Calculated properties

When interstitial He at the 90° Shockley partial in Si (space group Fd-3m) (Burgers vector 1/6⟨112⟩, line along ⟨110⟩, glide plane (111), core structure: glide set, with the double-period reconstruction, one defect per 15.4 Å of line) is calculated with HSE06 on r2SCAN geometries (remark: not checked against measurements), the lowest-formation-energy charge state in the dislocation core, EF at midgap is 0.00 e and the lowest-formation-energy charge state in the bulk crystal, EF at midgap is 0.00 e.
When Co at the Hf position in ordered Hf0.5Zr0.5O2 (space group #7) (polar orthorhombic phase, Hf and Zr in alternate (001) planes, charge -3, spin 1, about C1 symmetry, nucleus: O with 2 Zr at 2.09 to 2.14 Å and 1 Hf at 2.16 Å, 2.42 Å from the atom with the most spin) is calculated with DD-PBE0 on HSE06 geometries, the isotropic part of the ¹⁷O hyperfine tensor is -8.76 MHz, the ¹⁷O dipolar hyperfine coupling T (A∥ = a_iso + 2T) is -1.39 MHz, the ¹⁷O nuclear quadrupole coupling e²Qq/h is -1.09 MHz and the Voronoi spin population of the atom is 0.012 electrons.
We ran HSE06 on r2SCAN+rVV10 geometries on P42/nmc tetragonal Hf0.5Zr0.5O2, La on 12.5% of cation sites, compensating O vacancies on 3.12% of O sites (clamped to the polar phase's (111) plane at +2% biaxial strain, in its own lowest orientation, one quasi-random Hf14Zr14La4O62 cell) (remark: the same calculation in r2SCAN+rVV10 missed its lab check; the polar phase is strongly distorted; the tetragonal cell is distorted, and is tetragonal only on average) and found that its energy above the polar Pca2_1 film is -36.6 meV per formula unit.
When interfacial diffusion of Be at the Rh(111)/α-Al2O3(0001) coincidence interface with Al termination (matched at 3:1 surface cells, rotated by 30°, Al2O3 strained by -2.2% and -2.2%) is calculated with DFT-PBEsol (remark: the same calculation in r2SCAN missed its lab check; an idealized interface; the cell's two interfaces act on each other across the thin layer), the migration energy of the Be interstitial or interstitialcy along [-101] is 1.53 eV and the migration energy of the Be interstitial or interstitialcy along [1-21] is 1.53 eV.
We ran hybrid DFT (HSE06) on Br at the O position in m-HfO2 (charge 0, spin 1/2, on the O site with 3 Hf at a mean 2.08 Å, about C1 symmetry, nucleus: Hf with 6 O at 2.08 to 2.24 Å and 1 Br at 2.49 Å, with the most spin) (remark: hardly checked against measurements for such a metal; the orbital term is left out, and may be large; the isotropic part lacks core polarization) and found that its isotropic component of the ¹⁷⁷Hf hyperfine tensor is -25.9 MHz and its ¹⁷⁷Hf anisotropic hyperfine parameter b (A∥ = a + 2b) is -7.35 MHz.
When an Al-vacancy complex in diamond (C) (charge -2, spin 1/2, about C2h symmetry, nucleus: Al with 6 C at 2.00 to 2.02 Å, part of the defect, 2.02 Å from the atom with the most spin) is calculated with r2SCAN on HSE06 geometries, the e²qQ/h of ²⁷Al is -3.11 MHz and the Voronoi spin population of the atom is 0.024 electrons.
When the etch step (*Ge)2(*GeH)GeF + H2O(g) → (*Ge)2GeF(OH) + *GeH2 (H2O breaking the Ge-Ge dimer bond) on Ge(100)(2×1) with two H atoms per dimer (one on each Ge) (1.28 nm² cell) is calculated with HSE06-D3(BJ)//r2SCAN+rVV10 (remark: r2SCAN+rVV10 missed its lab check on barriers), the ΔE‡ relative to the adsorbed reactants is 1.19 eV.
We ran LAK on r2SCAN geometries on a Ga atom (bonded to 4 O; 3.11 Å from the defect) at an O vacancy holding one H (charge -1; as H on metal; the missing O was bonded to 3 Ga; nearest metals Ga at 1.4 Å, Ga at 1.7 Å, Ga at 2.1 Å, Ga at 3.1 Å and Ga at 3.5 Å) in amorphous Ga2O3 (remark: such values missed their lab check; a learned potential made the glass; metals trap two of the electrons) and found that its ⁷¹Ga quadrupole coupling constant (C_Q) is -10.5 MHz.
We ran rev-vdW-DF2 on Rh(100): cyclo[C(CH)CHCHCHCH]* → cyclo[C(C)CHCHCHCH]* + H* (remark: this method missed its lab check) and found that its reaction barrier measured from the adsorbed reactant is 0.57 eV.
We ran harmonic transition-state theory on optB88-vdW//rev-vdW-DF2 on the reaction Ti(NH2)CpCl3* → TiCpCl3* + NH2* on N/Ti-terminated TiN(100) (remark: the same calculation in rev-vdW-DF2 missed its lab check on barriers; an adsorbed state has a lower form, perhaps behind a barrier) and found that its common logarithm of the rate constant of the back reaction in s⁻¹ per site, at 300 °C and unit coverages is 9.5.
When the complex formed by Ca at the Ga position and Mg at the Ga position in GaN (charge -1, spin 1/2, about Cs symmetry, nucleus: Ga with 4 N at 1.94 to 1.95 Å, 3.35 Å from the atom with the most spin) is calculated with PBEsol on HSE06 geometries (remark: the isotropic part lacks core polarization), the Fermi contact term for ⁶⁹Ga is -13.2 MHz and the axial hyperfine coupling constant b of ⁶⁹Ga (with A∥ = a + 2b) is 0.53 MHz.
We ran LAK with a full core hole on r2SCAN geometries on an O atom (neighbours Ga at 1.83 Å (which has 4 O), Ga at 1.88 Å (4 O), Ga at 1.92 Å (4 O); 2.42 Å from the defect) at an O vacancy (charge +2; the missing O was bonded to 3 Ga; nearest metals Ga at 2.2 Å, Ga at 2.6 Å, Ga at 2.9 Å, Ga at 3.1 Å and Ga at 3.1 Å) in amorphous In-Ga oxide (In:Ga = 1:5) (remark: such values missed their lab check; a learned potential made the glass) and found that its O K-edge NEXAFS onset shift referenced to the same atom without the defect is 0.20 eV and its O K-edge absorption centroid shift relative to the same atom without the defect is -0.03 eV.
When a single Hf adatom on monolayer h-BN is calculated with HSE06//r2SCAN+rVV10 (remark: the same calculation in r2SCAN+rVV10 missed its lab check on barriers), the minimum activation energy for surface diffusion by hopping is 0.088 eV.
When a loss peak (mostly the C-H stretch of CH3 bonded to C; the lower in wavenumber of 2 such) in the infrared difference spectrum (after less before, reacting groups only, field normal to the surface, 20 cm-1 line width) of the step Et* + H* → C2H6 (earlier: C2H6 dissociates at a bond to H) on pristine Mo(110) slab (1.1 nm² cell) is calculated with r2SCAN+rVV10 (remark: such values missed their lab check in r2SCAN+rVV10; the product may have lower forms), the harmonic frequency ω is 2357 cm-1.
When initially bare ZrN(100) after substitution of 7.2 N per nm², each by 2 O (0.84 nm² cell) is calculated with r2SCAN+rVV10 (remark: a rebuilt layer, which a real surface needn't reach; from a provisional projection), the baseline mean ICOHP per surviving Zr–N back bond, prior to modification, surface Zr that goes on to bond 1 added O is -3.19 eV and the final-state average ICOHP of the unbroken back bonds to N of surface Zr atoms having 1 added O neighbours is -3.43 eV.
When polar orthorhombic (Pca21) Hf0.5Zr0.5O2 with Mg on 3.12% of the cation sites and compensating vacancies on 1.56% of the O sites ((001) film at +1% biaxial strain, one quasi-random Zr16Hf15MgO63 cell) is calculated with r2SCAN+rVV10, the average bond length of Mg is 2.101 Å.
We ran harmonic transition-state theory on rev-vdW-DF2 on the reaction HCOOH* → COOH* + H* on Ru(10-15) precovered with 1.8 PhEt per nm² (1.69 nm² cell, PhEt: ethylbenzene) (remark: this method missed its lab check on clean surfaces' barriers; any barrier to entering the layer is left out; the saddle is mainly another motion than the bond's breaking) and found that its decadic logarithm of the reactive sticking coefficient at 300 °C in the absence of blocking by the layer is 0.0.
When vacancy-mediated migration of Sn in TaSi2 (space group #180) (on Si's site, paired with a vacancy of Si, rich limits set by the pure elements or spontaneous vacancies, ignoring other compounds) is calculated with PBEsol on r2SCAN geometries (remark: the same calculation in r2SCAN missed its lab check; diffusion in real samples may be far faster), the diffusion activation energy at the equilibrium vacancy concentration under Ta-rich conditions is 2.03 eV and the diffusion activation energy at the equilibrium vacancy concentration under Si-rich conditions is 2.90 eV.
When phosphorus trapped by the aluminum vacancy in Mo3Al (space group #223) (P next to 12 Mo, including the vacancy's formation, P taken from PH3 with release of H2, removed Al referred to the pure element) is calculated with r2SCAN+rVV10 on rescaled r2SCAN geometries (remark: not checked against measurements), the solution energy without ZPE correction is -0.05 eV and the solution energy with zero-point vibrational energy (ZPVE) evaluated at the r2SCAN level is -0.24 eV.
We ran DFT (r2SCAN) on the complex formed by Sb at the Sn position and a Sn vacancy in tetragonal rutile SnO2 (in its lowest form at each charge) (remark: not checked against measurements) and found that its defect relaxation volume in charge state -2 at EF = E_VBM is 4.1 Å^3 and its relaxation volume for q = -2, EF at the CBM is -13.0 Å^3.
When the ligand transfer F* + AlCl(CH3)2 → Cl* + AlF(CH3)2, which hands Cl to a top Hf atom (originally bonded to 6 F; already with 1 Cl in place of as many F) on HfF4 surface with (100) orientation (1.52 nm² cell) is calculated with transition-state theory on HSE06-D3(BJ)//r2SCAN+rVV10 (remark: r2SCAN+rVV10 missed its lab check on barriers; a higher saddle may lie on the way; a lower path may exist; the products lie above the transition state; the saddle may be that of another motion), the common logarithm of the elementary-step rate constant in s⁻¹ at 150 °C, referenced to the adsorbed state is 3.9, the common logarithm of the elementary-step rate constant in s⁻¹ at 250 °C, referenced to the adsorbed state is 5.7 and the common logarithm of the elementary-step rate constant in s⁻¹ at 350 °C, referenced to the adsorbed state is 6.9.
When Ti at the As position in α-As2Te3 (on the 4i site with 6 Te neighbours at a mean 2.87 Å) is calculated with DD-RSH-CAM (remark: spin-orbit coupling matters here, and is left out; less sure for a partly filled d or f shell; a charge may not be stable; this method missed its lab check), the ε(+/0) − Ev is 0.10 eV and the Ec − ε(+/0) is 0.50 eV.
When wurtzite Al0.75Sc0.25N doped with Zr (6.25% of cation sites), charge-compensated by cation vacancies (2.08% of cation sites) ((0001) film at -2% biaxial strain, one quasi-random Al32Sc12Zr3N48 cell, uniform polarization reversal through the layered hexagonal structure) is calculated with HSE06 on r2SCAN+rVV10 geometries (remark: not checked against measurements), the polarisation switching barrier is 317.0 meV per formula unit.
When the In_Cu substitution at the CSL Σ5 (310)[001] symmetric tilt boundary in θ CuAl2 (one solute atom per 0.91 nm²) is calculated with RPBE (remark: not checked against measurements), the impurity segregation energy at the most favourable site with respect to a substitutional lattice site in bulk CuAl2 (negative = exothermic) is -0.23 eV.